{"formula": "dissociation of adsorbed CH₃NH₂ into CH₃NH* and H* on Al-terminated Al₃Ti(110)", "xc": "r2SCAN+rVV10//rev-vdW-DF2", "remark": "not checked against measurements", "reaction energy relative to isolated adsorbed species, without coadsorbate interactions [eV]": -0.30}
{"formula": "the reaction (Cp)* + O* → cyclo[CCHCHCHCH]* + OH* on W(110)", "xc": "r2SCAN+rVV10//rev-vdW-DF2", "remark": "not checked against measurements", "reaction energy relative to isolated adsorbed species, without coadsorbate interactions [eV]": 0.96}
{"formula": "Si(001)-(2×1), bare except at the reaction site", "case": "reaction AsHC(CH3)3* → AsH* + H* + CH2C(CH3)2(g) (β-hydride elimination; the group's β H atom goes to a surface Si atom that is two bonds from its site) at the two atoms of one dimer (Si-AsHC(CH3)3 and Si-H), 2.36 nm² simulation cell", "xc": "r2SCAN+rVV10", "remark": "not checked against measurements; a bare dimer is flat rather than buckled in some state", "reaction energy to the separated products [eV]": 1.16, "ΔE(ads. products), pre-desorption reaction energy [eV]": 0.87, "E_des of the gaseous product [eV]": 0.29}
{"formula": "Cl-covered Nb(110) (3.3 Cl atoms per nm² on the terrace)", "case": "etch step *NbCl4 + *Cl → NbCl5(g) (the Nb is an adatom, and takes Cl from the terrace), in-plane supercell area: 1.23 nm2", "xc": "r2SCAN+rVV10", "remark": "not checked against measurements; its electronic state is in doubt", "E_rxn to the adsorbed product (lowest-energy configuration found) [eV]": 1.13, "energy to desorb the gaseous product from its lowest-energy adsorbed form found [eV]": 6.34}